formula  case  method  remark  E_seg,min (from a bulk Mo substitutional site, negative if bound) [eV]
Sn at the bcc Mo Σ13 (431)[-111] symmetric tilt boundary  1.01 nm² per solute atom  RPBE  the same calculation in r2SCAN missed its lab check  -0.75